Calculated properties

formula  symmetry  method  result
YCuAlP  P4/nmm  r2SCAN+rVV10  average volume per atom 19 A^3/atom
Ti2RuSi  Fm-3m  DFT (r2SCAN)  net magnetization 0.0 μ_B/atom
Cs9(CN)2I7  C2/m  diffusion Monte Carlo on cohesion (with LDA's fixed nodes, against r2SCAN)  change in cohesive energy on going from DFT to diffusion QMC 0.17 eV atom⁻¹
Cu<sub>2</sub>AlS<sub>3</sub>  Cc, no. 9  DFT (r2SCAN)  crystallographic density D<sub>x</sub> 3.83 g/cm³; signed distance to the hull of all other phases (positive above) 3 meV atom⁻¹; cohesive energy 4.12 eV atom⁻¹; N(E<sub>F</sub>) 0.56 per eV per atom
BaGe2O4  P21/c  DFT (r2SCAN)  signed distance to the hull of all other phases (positive above) 62 meV atom⁻¹; cohesive energy 5.15 eV atom⁻¹
AgMnFeO4  P2/m  r2SCAN+U  average volume per atom 13 A^3/atom
Be<sub>15</sub>Al<sub>4</sub>O<sub>21</sub>  Cm, no. 8  PBE0  calculated electronic band gap 9.7 eV
Tl<sub>4</sub>Ca<sub>3</sub>O<sub>9</sub>  Cm, no. 8  DFT (r2SCAN)  crystallographic density D<sub>x</sub> 8.01 g/cm³; signed distance to the hull of all other phases (positive above) 1 meV atom⁻¹; cohesive energy 4.22 eV atom⁻¹